At the GGA-PBEsol level, FePt2Ni [Cmmm] (+1% biaxial strain in the (001) plane) shows a longest Fe bond length in the first coordination shell of 2.728 Å and a perpendicular strain ε⊥ along the (001) normal of -0.754 %. At the GGA-PBEsol level, iron monoantimonide [Cmcm] ((001) in-plane biaxial strain of +0.5%) shows a longest Fe bond length in the first coordination shell of 2.606 Å and a perpendicular strain ε⊥ along the (001) normal of -0.355 %. At the GGA-PBE level, BFeMo [Fmmm] ((001) in-plane biaxial strain of +3%) shows a longest Fe bond length in the first coordination shell of 2.986 Å and a perpendicular strain ε⊥ along the (001) normal of -2.100 %. At the GGA-PBE level, Fe6Si6Zr [Cmmm] (+0.75% [1-100] uniaxial strain) (remark: doubtful) shows a longest Fe bond length in the first coordination shell of 2.571 Å and a mean strain normal to the load axis of -0.187 %. At the GGA-PBEsol level, AlF5Fe [Immm] (+2.25% [010] uniaxial strain) shows a longest Fe bond length in the first coordination shell of 1.929 Å and a mean strain normal to the load axis of -0.307 %. At the GGA-PBE level, Fe3Ni2 [C2/m] (-2.25% [001] uniaxial strain) shows a longest Fe bond length in the first coordination shell of 2.848 Å and a mean strain normal to the load axis of 0.411 %. According to GGA-PBE, B2FeNi [Amm2] (+0.75% [100] uniaxial strain) has a longest Fe bond length in the first coordination shell of 2.158 Å and a mean strain normal to the load axis of -0.260 %. At the GGA-PBE level, Fe4Ni [C2/m] ((100) in-plane biaxial strain of -1.5%) shows a longest Fe bond length in the first coordination shell of 2.666 Å and a perpendicular strain ε⊥ along the (100) normal of 1.286 %. At the GGA-PBEsol level, CoFe [Cm] (+1.6% uniaxial strain along [100]) shows a longest Fe bond length in the first coordination shell of 2.440 Å and a mean strain normal to the load axis of -0.557 %. According to GGA-PBEsol, Co2Fe2MnNi7 [Amm2] ((001) in-plane biaxial strain of -1.2%) has a longest Fe bond length in the first coordination shell of 2.485 Å and a perpendicular strain ε⊥ along the (001) normal of 0.722 %. At the GGA-PBE level, Co2FeMnNi4 [Pmm2] ((010) in-plane biaxial strain of +1%) shows a longest Fe bond length in the first coordination shell of 2.523 Å and a perpendicular strain ε⊥ along the (010) normal of -1.239 %. At the GGA-PBEsol level, B4Fe5Mn5Si2 [Cm] ((001) in-plane biaxial strain of -3%) shows a longest Fe bond length in the first coordination shell of 2.515 Å and a perpendicular strain ε⊥ along the (001) normal of 2.175 %. According to rev-vdW-DF2, iron monoselenide [Cmme] (+1.5% [010] uniaxial strain) has a longest Fe bond length in the first coordination shell of 2.628 Å and a mean strain normal to the load axis of -0.327 %. According to GGA-PBE, Fe3NiB4 [Pm] (+0.8% biaxial strain in the (010) plane) has a longest Fe bond length in the first coordination shell of 2.190 Å and a perpendicular strain ε⊥ along the (010) normal of -0.737 %. According to GGA-PBEsol, Fe2PdPt [Cmmm] (P = 4 GPa) has a longest Fe bond length in the first coordination shell of 2.665 Å and a ΔV/V of -1.795 %. At the GGA-PBE level, CoCuFe2 [P2/m] ((001) in-plane biaxial strain of +2.4%) shows a longest Fe bond length in the first coordination shell of 2.606 Å and a perpendicular strain ε⊥ along the (001) normal of -1.400 %. According to r²SCAN, berthierite (FeS4Sb2) ((001) in-plane biaxial strain of -1.2%) has a longest Fe bond length in the first coordination shell of 2.371 Å and a perpendicular strain ε⊥ along the (001) normal of 1.025 %. At the LDA level, marcasite ferrous disulfide [Pnnm] (-0.8% [001] uniaxial strain) shows a longest Fe bond length in the first coordination shell of 2.193 Å and a mean strain normal to the load axis of 0.196 %. According to GGA-PBE, Co7Fe [Fmmm] ((010) in-plane biaxial strain of -2%) has a longest Fe bond length in the first coordination shell of 2.510 Å and a perpendicular strain ε⊥ along the (010) normal of 2.451 %. At the GGA-PBEsol level, CoFe2Pd [Cmmm] ((010) in-plane biaxial strain of -1%) shows a longest Fe bond length in the first coordination shell of 2.736 Å and a perpendicular strain ε⊥ along the (010) normal of 1.664 %. At the GGA-PBEsol level, FeMnNiO4 [Imma] (P = 2.5 GPa) shows a longest Fe bond length in the first coordination shell of 1.890 Å and a ΔV/V of -1.253 %. At the GGA-PBE level, Fe3Ni4 [C2/m] (-2% biaxial strain in the (100) plane) shows a longest Fe bond length in the first coordination shell of 2.594 Å and a perpendicular strain ε⊥ along the (100) normal of 1.988 %. At the GGA-PBE level, Co9Fe [Amm2] shows a longest Fe bond length in the first coordination shell of 2.516 Å. At the GGA-PBEsol level, FeSeTe [Pmn21] (-0.75% [010] uniaxial strain) shows a longest Fe bond length in the first coordination shell of 2.477 Å and a mean strain normal to the load axis of 0.185 %. At the GGA-PBE level, sodium ferrate(VI) [Cmcm] ((001) in-plane biaxial strain of -2.4%) shows a longest Fe bond length in the first coordination shell of 1.664 Å and a perpendicular strain ε⊥ along the (001) normal of 1.774 %. At the GGA-PBEsol level, MnFeNi2 [Pmmm] (+1.6% biaxial strain in the (001) plane) (remark: not the ground state) shows a longest Fe bond length in the first coordination shell of 2.504 Å and a perpendicular strain ε⊥ along the (001) normal of -0.641 %. According to GGA-PBE, MnP-type iron monoarsenide [Pnma] ((010) in-plane biaxial strain of +1.2%) has a longest Fe bond length in the first coordination shell of 2.521 Å and a perpendicular strain ε⊥ along the (010) normal of -1.039 %. According to GGA-PBEsol, B2CoFe [Pmn21] (+3% [010] uniaxial strain) has a longest Fe bond length in the first coordination shell of 2.151 Å and a mean strain normal to the load axis of -0.970 %. At the GGA-PBE level, FeNi [C2/m] ((100) in-plane biaxial strain of +0.75%) shows a longest Fe bond length in the first coordination shell of 2.582 Å and a perpendicular strain ε⊥ along the (100) normal of -0.470 %. According to GGA-PBE, Co5Fe8Pd3 [Cmm2] ((001) in-plane biaxial strain of -3%) has a longest Fe bond length in the first coordination shell of 3.087 Å and a perpendicular strain ε⊥ along the (001) normal of 3.256 %. According to GGA-PBEsol, ZrTi2FeNi2 [P21/m] (+1% biaxial strain in the (001) plane) has a longest Fe bond length in the first coordination shell of 3.025 Å and a perpendicular strain ε⊥ along the (001) normal of -1.083 %. At the GGA-PBEsol level, Fe2PtNi [Cmmm] (+3% biaxial strain in the (010) plane) shows a longest Fe bond length in the first coordination shell of 2.686 Å and a perpendicular strain ε⊥ along the (010) normal of -3.013 %.